Computed values

As4Ga3In2Sb (R3m), (0001) in-plane biaxial strain of +1% | HSE06 hybrid DFT | energy relative to the unstrained cell 2.072 meV/atom | mean in-plane stress, positive in tension 1.240 GPa